DFT results

tetragonal Al3AsSb2 (I-4m2) by PBEsol -> formation enthalpy -0.20 eV/atom